First-principles data

When Co on Mg's site in MgO (space group Fm-3m) (charge -1, spin 1, about Oh symmetry, nucleus: O with 5 Mg at 2.01 to 2.08 Å and 1 Co at 2.21 Å, 2.21 Å from the atom with the most spin, mean of 6 alike) is calculated with HSE, the net p spin on the atom (in its PAW sphere) is 0.013 electrons. When the complex formed by gallium-site manganese and interstitial hydrogen in hexagonal gallium nitride (charge +1, spin 2, about Cs symmetry, nucleus: N with 4 Ga at 1.98 to 2.02 Å and 1 Mn at 2.43 Å, 2.43 Å from the atom with the most spin) is calculated with HSE, the net p spin on the atom (in its PAW sphere) is 0.042 electrons.